Calculated properties

crystal, system, functional, remark, d(H–H) at the saddle point for the bond being cleaved [angstrom], "ν_imag of the transition state (magnitude, slab frozen) [cm-1]", total net Bader charge of the adsorbed species in the TS geometry [e], ZPE(TS) − ZPE(reactant state) [eV]
H2* → 2H* step on Rh(211) precovered with hexafluoroacetylacetonate (hfac) at 2.2 per nm², "1.78 nm² cell, hfac: hexafluoroacetylacetonate", rev-vdW-DF2, the search may have missed a lower arrangement of the layer, 1.08, 545, 0.02, -0.07